Simulation summary

formula	symmetry	functional	result
SrZr₃O₄F₆	Fm3̄m	r2SCAN with spin–orbit coupling	valence-band spin splitting 0.00 meV; α (VB spin splitting) 0.00 eV Å; conduction-band spin splitting Δc 0.00 meV; conduction-band spin-splitting coefficient α 0.00 eV Å
C₁₂H₂₀N₂O	P2₁	r2SCAN with spin–orbit coupling	valence-band spin splitting 0.00 meV; conduction-band spin splitting Δc 0.00 meV
Tl₂CaSnCl₆	R3	r2SCAN with spin–orbit coupling	valence-band spin splitting 0.00 meV; conduction-band spin splitting Δc 25 meV; conduction-band spin-splitting coefficient α 0.19 eV Å
LaAu₃(CN)₆·3H₂O	P6₃/mcm	r2SCAN with spin–orbit coupling	valence-band spin splitting 0.00 meV; α (VB spin splitting) 0.00 eV Å; conduction-band spin splitting Δc 0.00 meV; conduction-band spin-splitting coefficient α 0.00 eV Å
C₄HF₃N₂O	P2₁/c	r2SCAN with spin–orbit coupling	valence-band spin splitting 0.00 meV; α (VB spin splitting) 0.00 eV Å; conduction-band spin splitting Δc 0.00 meV; conduction-band spin-splitting coefficient α 0.00 eV Å
KAuPSe₂S	C2/m	r2SCAN with spin–orbit coupling	valence-band spin splitting 0.00 meV; α (VB spin splitting) 0.00 eV Å; conduction-band spin splitting Δc 0.00 meV; conduction-band spin-splitting coefficient α 0.00 eV Å
Rb₂Au₂SeS	Amm2	r2SCAN with spin–orbit coupling	valence-band spin splitting 0.00 meV; conduction-band spin splitting Δc 1 meV
CsNa₂Sn₂Cl₇	Imm2	r2SCAN with spin–orbit coupling	valence-band spin splitting 11 meV; α (VB spin splitting) 0.44 eV Å; conduction-band spin splitting Δc 150 meV; conduction-band spin-splitting coefficient α 1.9 eV Å
RbTl2In3Br6	C2/m	r2SCAN with spin–orbit coupling	valence-band spin splitting 0.00 meV; α (VB spin splitting) 0.00 eV Å; conduction-band spin splitting Δc 0.00 meV; conduction-band spin-splitting coefficient α 0.00 eV Å
Mg₂ZnSnF₈	Cmmm	r2SCAN with spin–orbit coupling	valence-band spin splitting 0.00 meV; α (VB spin splitting) 0.00 eV Å; conduction-band spin splitting Δc 0.00 meV; conduction-band spin-splitting coefficient α 0.00 eV Å
Li2AgYBr6	C2	r2SCAN with spin–orbit coupling	valence-band spin splitting 0.00 meV; conduction-band spin splitting Δc 0.00 meV
C18H16Br2N4	P21/c	r2SCAN with spin–orbit coupling	valence-band spin splitting 0.00 meV; α (VB spin splitting) 0.00 eV Å; conduction-band spin splitting Δc 0.00 meV; conduction-band spin-splitting coefficient α 0.00 eV Å
SbOF	Pnma	r2SCAN with spin–orbit coupling	valence-band spin splitting 0.00 meV; α (VB spin splitting) 0.00 eV Å; conduction-band spin splitting Δc 0.00 meV; conduction-band spin-splitting coefficient α 0.00 eV Å
RbTl₂TaSe₄	I4̄2m	r2SCAN with spin–orbit coupling	valence-band spin splitting 25 meV; α (VB spin splitting) 0.53 eV Å; conduction-band spin splitting Δc 320 meV
BiCdS₂Br	C2/m	r2SCAN with spin–orbit coupling	valence-band spin splitting 0.00 meV; α (VB spin splitting) 0.00 eV Å; conduction-band spin splitting Δc 0.00 meV; conduction-band spin-splitting coefficient α 0.00 eV Å
InGaSe3	P21/m	r2SCAN with spin–orbit coupling	valence-band spin splitting 0.00 meV; α (VB spin splitting) 0.00 eV Å; conduction-band spin splitting Δc 0.00 meV; conduction-band spin-splitting coefficient α 0.00 eV Å
β-YSF	-	r2SCAN with spin–orbit coupling	valence-band spin splitting 0.00 meV; α (VB spin splitting) 0.00 eV Å; conduction-band spin splitting Δc 0.00 meV; conduction-band spin-splitting coefficient α 0.00 eV Å
C₂₆H₄₂N₄	P1̄	r2SCAN with spin–orbit coupling	valence-band spin splitting 0.00 meV; α (VB spin splitting) 0.00 eV Å; conduction-band spin splitting Δc 0.00 meV; conduction-band spin-splitting coefficient α 0.00 eV Å
NaCr₂RhO₈	C2/m	r2SCAN with spin–orbit coupling	valence-band spin splitting 0.00 meV; α (VB spin splitting) 0.00 eV Å; conduction-band spin splitting Δc 0.00 meV; conduction-band spin-splitting coefficient α 0.00 eV Å
vaterite CaCO₃	C2/c	r2SCAN with spin–orbit coupling	valence-band spin splitting 0.00 meV; α (VB spin splitting) 0.00 eV Å; conduction-band spin splitting Δc 0.00 meV; conduction-band spin-splitting coefficient α 0.00 eV Å
Rb₂PtCl₆	Fm3̄m	r2SCAN with spin–orbit coupling	valence-band spin splitting 0.00 meV; α (VB spin splitting) 0.00 eV Å; conduction-band spin splitting Δc 0.00 meV; conduction-band spin-splitting coefficient α 0.00 eV Å
K3NaTl4Br8	R-3m	r2SCAN with spin–orbit coupling	valence-band spin splitting 0.00 meV; α (VB spin splitting) 0.00 eV Å; conduction-band spin splitting Δc 0.00 meV; conduction-band spin-splitting coefficient α 0.00 eV Å
Pb₂Pa₂S₇	Imm2	r2SCAN with spin–orbit coupling	valence-band spin splitting 0.00 meV; conduction-band spin splitting Δc 79 meV
C₁₄H₁₈Cl₂N₆O₆Pd	P1̄	r2SCAN with spin–orbit coupling	valence-band spin splitting 0.00 meV; α (VB spin splitting) 0.00 eV Å; conduction-band spin splitting Δc 0.00 meV; conduction-band spin-splitting coefficient α 0.00 eV Å